{"compound": "orthorhombic Au₃TaSe₂Te₂", "space_group": "Cmm2", "method": "evGW0@r2SCAN", "computed bandgap [eV]": 1.4}